1. Ca2AsI (No. 166): r2SCAN+rVV10 mean electron mass 0.45 electron masses
2. Zr2AlN MAX phase: GGA-PBE density 5.62 g/cm³, energy above competing phases 24 meV/atom, cohesive energy 6.38 eV/atom, states at Fermi level 0.39 per eV per atom
3. PaRh2P2 (No. 164): PBEsol, quasi-harmonic to first order mean linear thermal expansion at 300 K by PBEsol 6.8 10⁻⁶/K, mean linear thermal expansion from 300 to 1000 K by PBEsol 7.5 10⁻⁶/K, mean Grüneisen parameter at 300 K by PBEsol 1.66, thermal pressure coefficient at 300 K by PBEsol 3.76 MPa/K
4. ZnC2N4H2 (No. 14): r2SCAN+rVV10 density 2.69 g/cm³, cohesive energy 4.61 eV/atom
5. Th2Re2Si2C (No. 12): r²SCAN volume 18.5 Å³ per atom
6. Pd3Tl2Te2 (No. 166): PBEsol, fully quasi-harmonic mean linear thermal expansion at 300 K in the full quasi-harmonic approximation by PBEsol 24.6 10⁻⁶/K
7. Ca2Mg4Cd5 (Ibam): GGA-PBEsol density 4.75 g/cm³, states at Fermi level 0.51 per eV per atom
8. LuZrTcBe (No. 99): PBEsol with the coupling to phonons Sommerfeld coefficient γ 10.06 mJ/(mol K²)
9. LaLuCuSbTe2 (No. 63): r2SCAN+rVV10 volume 27.4 Å³ per atom
10. TiP-type ZrAs (No. 194): r²SCAN spin polarisation of the current, negative for the minority spin 0.0 %
11. Ga4SbAs2P (I-42m): HSE net moment 0.00 μB per atom
12. YCuTe2 (No. 186): r2SCAN+rVV10 energy of formation -1.04 eV per atom